Simulation summary

CaYRh [I4mm] by r²SCAN+rVV10 → theoretical 1L band gap 0.00 eV